Crystal; Case; Theory; Remark; Result
substitutional Cl at the Co site 0.7 Å below the Si-terminated CoSi2(111) surface; -; RPBE on rescaled rev-vdW-DF2 geometries; "the same calculation in rev-vdW-DF2 missed its lab check on pure metals; the thin clean slab is slightly more stable with its upper planes slid; metastable, as the impurity lies over 1 eV lower away from the site"; "ΔE_sub for μ(Cl) = E(HCl gas) − ½ E(H2 gas) and μ(Co) = E(FM solid Co) 3.33 eV; E_seg (vs. equivalent site 3.8 Å deep, negative when this site is preferred) -0.88 eV"
P in place of one Si atom 1.9 Å below the Si-terminated TaSi2(10-12) surface; -; RPBE on rescaled rev-vdW-DF2 geometries; the same calculation in rev-vdW-DF2 missed its lab check on pure metals; "reaction energy of P-for-Si substitution by PH3 gas, with 3/2 H2(g) and solid Si as by-products -0.11 eV; E_seg (vs. equivalent site 4.2 Å deep, negative when this site is preferred) -0.22 eV"
N in place of one Ti atom 4.2 Å below the TiN(100) surface; N relaxes off the site; RPBE on rescaled rev-vdW-DF2 geometries; "the same calculation in rev-vdW-DF2 missed its lab check on pure metals; run without spin, though it may be magnetic"; reaction energy of N-for-Ti substitution by NH3 gas, with 3/2 H2(g) and solid Ti as by-products 7.50 eV
one B atom filling a monovacancy 2.1 Å beneath the Mo(110) surface; -; RPBE on rescaled rev-vdW-DF2 geometries; the same calculation in rev-vdW-DF2 missed its lab check on pure metals; "reaction energy of B-for-Mo substitution by BH3 gas, with 3/2 H2(g) and solid Mo as by-products 0.94 eV; E_seg (vs. equivalent site 4.4 Å deep, negative when this site is preferred) -0.11 eV"
B in place of one Si atom 5.1 Å below the Si-terminated C49-TiSi2(021) surface; axes a < c < b; RPBE on rescaled rev-vdW-DF2 geometries; "the same calculation in rev-vdW-DF2 missed its lab check on pure metals; the real surface would probably be partly covered by its own adatoms"; reaction energy of B-for-Si substitution by BH3 gas, with 3/2 H2(g) and solid Si as by-products 0.51 eV
Ru in place of one Cu atom in the top plane of the Cu(111) surface; -; BEEF-vdW on rescaled rev-vdW-DF2 geometries; the same calculation in rev-vdW-DF2 missed its lab check on pure metals; "Ru_Cu defect formation energy with chemical potentials from solid Ru and solid Cu 1.36 eV; E_seg (vs. equivalent site 4.1 Å deep, negative when this site is preferred) 0.46 eV"
Ni-terminated δ-Ni2Si(100) with Ag substituted for one Ni atom 3.8 Å below the surface; axes b < a < c; RPBE on rescaled rev-vdW-DF2 geometries; "the same calculation in rev-vdW-DF2 missed its lab check on pure metals; the clean slab may be magnetic"; substitution energy of Ag for Ni relative to solid Ag and ferromagnetic bulk Ni 1.98 eV
Mo_Zr in a-Cu50Zr50; mean over sites; RPBE on r2SCAN geometries; "not checked against measurements; a learned potential made the glass; only 1 site gave a value"; E_sub (vs. bulk Mo and bulk Zr) 1.00 eV
Rh_Ti in a-Ti35Al15N50; mean over sites; r²SCAN; "not checked against measurements; a learned potential made the glass"; E_sub (vs. bulk Rh and bulk Ti) 3.01 eV
Mo substituting for one Ru atom in the first layer of the Ru(10-10) surface; -; r2SCAN+rVV10 on rescaled rev-vdW-DF2 geometries; the same calculation in rev-vdW-DF2 missed its lab check on pure metals; "Mo_Ru defect formation energy with chemical potentials from solid Mo and solid Ru -0.36 eV; E_seg (vs. equivalent site 4.6 Å deep, negative when this site is preferred) -0.12 eV"
O in place of one Mo atom 5.0 Å below the Si-terminated tetragonal MoSi2(112) surface; O relaxes off the site; rev-vdW-DF2; this method missed its lab check on pure metals; reaction energy for substituting O for Mo, consuming H2O(g) and releasing H2(g) and Mo(s) 3.63 eV
Al-terminated NiAl(100) with one Al atom in the surface plane replaced by N; N relaxes off the site; BEEF-vdW on rescaled rev-vdW-DF2 geometries; "the same calculation in rev-vdW-DF2 missed its lab check on pure metals; the clean slab may be magnetic; metastable, as the impurity lies over 1 eV lower away from the site"; reaction energy of N-for-Al substitution by NH3 gas, with 3/2 H2(g) and solid Al as by-products 2.66 eV
Nb_Sc in Al3Sc(111) (Al/Sc-terminated, site depth 0.2 Å); -; r2SCAN+rVV10 on rescaled rev-vdW-DF2 geometries; "the same calculation in rev-vdW-DF2 missed its lab check on pure metals; run without spin, though it may be magnetic"; "Nb_Sc defect formation energy with chemical potentials from solid Nb and solid Sc 0.11 eV; E_seg (vs. equivalent site 4.9 Å deep, negative when this site is preferred) -0.36 eV"
one tantalum atom incorporated at the ruthenium lattice site 2.2 Å below the ruthenium/silicon-terminated (110) surface of RuSi with the CsCl-type structure; -; BEEF-vdW on rescaled rev-vdW-DF2 geometries; the same calculation in rev-vdW-DF2 missed its lab check on pure metals; "Ta_Ru defect formation energy with chemical potentials from solid Ta and solid Ru 1.56 eV; E_seg (vs. equivalent site 4.2 Å deep, negative when this site is preferred) -0.40 eV"
substitutional Mg at the Nb site 4.1 Å below the Si-terminated NbSi2(10-12) surface; -; BEEF-vdW on rescaled rev-vdW-DF2 geometries; the same calculation in rev-vdW-DF2 missed its lab check on pure metals; Mg_Nb defect formation energy with chemical potentials from solid Mg and solid Nb 2.97 eV
single Ru_Al defect 4.0 Å beneath the Al-terminated Al3Ti(110) surface; -; BEEF-vdW on rescaled rev-vdW-DF2 geometries; the same calculation in rev-vdW-DF2 missed its lab check on pure metals; Ru_Al defect formation energy with chemical potentials from solid Ru and solid Al 0.73 eV
O in place of one Rh atom 1.8 Å below the Rh(100) surface; O relaxes off the site; r2SCAN+rVV10 on rescaled rev-vdW-DF2 geometries; "the same calculation in rev-vdW-DF2 missed its lab check on pure metals; metastable, as the impurity lies over 1 eV lower away from the site"; "reaction energy for substituting O for Rh, consuming H2O(g) and releasing H2(g) and Rh(s) 3.73 eV; E_seg (vs. equivalent site 3.7 Å deep, negative when this site is preferred) -0.05 eV"
Mo in place of one Co atom 0.9 Å below the Co/Si-terminated CoSi(100) surface; -; BEEF-vdW on rescaled rev-vdW-DF2 geometries; "the same calculation in rev-vdW-DF2 missed its lab check on pure metals; the clean slab may be magnetic"; substitution energy of Mo for Co relative to solid Mo and ferromagnetic bulk Co 1.01 eV
Al_W in a-W2N; mean over sites; r²SCAN; "not checked against measurements; a learned potential made the glass"; E_sub (vs. bulk Al and bulk W) -0.67 eV
Rh_Ru in a-Ru50Ti50; mean over sites; PBEsol on r2SCAN geometries; "not checked against measurements; a learned potential made the glass"; E_sub (vs. bulk Rh and bulk Ru) -0.49 eV
Ti in place of one Rh atom 0.5 Å below the Si-terminated MnP-type RhSi(011) surface; axes b < a < c; r2SCAN+rVV10 on rescaled rev-vdW-DF2 geometries; the same calculation in rev-vdW-DF2 missed its lab check on pure metals; "Ti_Rh defect formation energy with chemical potentials from solid Ti and solid Rh 1.01 eV; E_seg (vs. equivalent site 3.3 Å deep, negative when this site is preferred) 0.13 eV"
single Ru_Al defect 1.1 Å beneath the Al-terminated Al3Ta(110) surface; -; rev-vdW-DF2; this method missed its lab check on pure metals; "Ru_Al defect formation energy with chemical potentials from solid Ru and solid Al 0.57 eV; E_seg (vs. equivalent site 4.0 Å deep, negative when this site is preferred) -0.64 eV"
W_Ni in NiSi(111) (Ni/Si-terminated, site depth 4.0 Å); axes b < a < c; BEEF-vdW on rescaled rev-vdW-DF2 geometries; the same calculation in rev-vdW-DF2 missed its lab check on pure metals; substitution energy of W for Ni relative to solid W and ferromagnetic bulk Ni 1.80 eV
substitutional C at the Zr site 4.6 Å below the Si-terminated ZrSi2(021) surface; axes c < a < b, C relaxes off the site; rev-vdW-DF2; this method missed its lab check on pure metals; substitution energy of C for Zr (C referenced to gas-phase CH4 minus 2 H2, Zr to solid Zr) 6.39 eV
Mo_Ti in a-Ti35Al15N50; mean over sites; r²SCAN; "not checked against measurements; a learned potential made the glass"; E_sub (vs. bulk Mo and bulk Ti) 2.53 eV
Cl substituting for one Al atom at a depth of 2.3 Å in Al-terminated θ-CuAl2(001); Cl relaxes off the site; rev-vdW-DF2; "this method missed its lab check on pure metals; metastable, as a structure with a displaced host atom lies over 1 eV lower"; "substitution energy of Cl for Al (Cl referenced to gas-phase HCl minus ½ H2, Al to solid Al) 1.84 eV; E_seg (vs. equivalent site 4.7 Å deep, negative when this site is preferred) 0.24 eV"
Si-terminated Mo3Si(110) with one Si atom in the surface plane replaced by Pt; -; r2SCAN+rVV10 on rescaled rev-vdW-DF2 geometries; the same calculation in rev-vdW-DF2 missed its lab check on pure metals; "Pt_Si defect formation energy with chemical potentials from solid Pt and solid Si 1.36 eV; E_seg (vs. equivalent site 3.2 Å deep, negative when this site is preferred) 0.51 eV"
one Zn atom filling a monovacancy 1.9 Å beneath the Pd(100) surface; -; BEEF-vdW on rescaled rev-vdW-DF2 geometries; the same calculation in rev-vdW-DF2 missed its lab check on pure metals; "Zn_Pd defect formation energy with chemical potentials from solid Zn and solid Pd -1.54 eV; E_seg (vs. equivalent site 3.9 Å deep, negative when this site is preferred) -0.04 eV"
P in place of one Si atom in the top plane of the Si-terminated tetragonal WSi2(112) surface; -; RPBE on rescaled rev-vdW-DF2 geometries; the same calculation in rev-vdW-DF2 missed its lab check on pure metals; "reaction energy of P-for-Si substitution by PH3 gas, with 3/2 H2(g) and solid Si as by-products -0.25 eV; E_seg (vs. equivalent site 4.4 Å deep, negative when this site is preferred) -0.49 eV"
substitutional Hf atom in the topmost atomic layer of the stepped Ir(211) surface; -; rev-vdW-DF2; this method missed its lab check on pure metals; "Hf_Ir defect formation energy with chemical potentials from solid Hf and solid Ir -2.92 eV; E_seg (vs. equivalent site 4.6 Å deep, negative when this site is preferred) -0.65 eV"
one Ag atom filling a monovacancy 4.6 Å beneath the Pt(111) surface; -; r2SCAN+rVV10 on rescaled rev-vdW-DF2 geometries; the same calculation in rev-vdW-DF2 missed its lab check on pure metals; Ag_Pt defect formation energy with chemical potentials from solid Ag and solid Pt 0.04 eV
Mo_Ni in a-Ni50Ta50; mean over sites; PBEsol on r2SCAN geometries; "not checked against measurements; a learned potential made the glass; only 2 sites gave a value"; E_sub (vs. bulk Mo and bulk Ni) 1.09 eV